DFT results

Formula, Functional, "dTS(ad–Ir), shortest, lowest-barrier hop [angstrom]", Height above the topmost atom of the clean surface at the saddle point of the lowest-barrier hop [angstrom], Bader charge in the transition state (TS) of the easiest hop [e], "abs(ms) of the adatom from Hirshfeld partitioning, saddle point of the lowest-barrier hop [μ_B]"
isolated Bi adatom on Ir(100), r2SCAN+rVV10, 2.62, 2.23, 0.62, 0.00